Computed values

1. CuGaC4P2N2 in Cmm2: DFT-r2SCAN heat of formation 0.62 eV atom⁻¹
2. ZrWGeSi3 in P4mm: DFT-r2SCAN phonon-limited in-plane resistivity ρ_ab at 300 K 16.92 uOhm cm, c-axis ρ_e-ph at 300 K 34.03 uOhm cm, electron-phonon coupling strength λ 0.436, electronic mean free path at T = 300 K 10.16 nm
3. LiBrF2 in R-3m: DFT-r2SCAN volume 15.0 A^3/atom
4. Ti2NbAu in Fm-3m: DFT-PBEsol (remark: without LO-TO splitting) highest-frequency Γ mode without LO–TO splitting 240 cm^-1
5. HfNi2Si2 in I4/mmm, +1% uniaxial strain along [001]: DFT-r2SCAN volume 13.4 A^3/atom
6. W2CrS4Se2 in P3m1: optB88-vdW calculated minimum vertical band gap 0.782 eV
7. ZnCdSe2 in Cm, at 1 GPa: DFT-r2SCAN volume 25.2 A^3/atom
8. ZrNbAs in I4/mmm, -1.6% biaxial strain in the (001) plane: DFT-PBEsol density of states N(E) averaged over approximately E_F ± 0.2 eV 0.532 states/eV per atom, direction-averaged in-plane stress σ_ip (positive for tension) -4.698 GPa